Simulation summary

DFT (r2SCAN) predicts that orthorhombic mercury beryllium telluride HgBe2Te3 (Fdd2) has a V/N of 26.3 A^3/atom.